DD-PBE0 on HSE06 geometries predicts that the (v(Ga)–O(N)) defect complex in wurtzite gallium nitride in P63mc, hexagonal (charge 0, spin 1, about Cs symmetry, nucleus: Ga with 4 N at 1.92 to 1.95 Å, 1.92 Å from the atom with the most spin, mean of 2 alike, the lower in isotropic coupling's size of 2 such) (remark: the ground state is unsure) has a ⁶⁹Ga quadrupole coupling constant of 10.7 MHz and a Voronoi spin population of the atom of -0.004 electrons.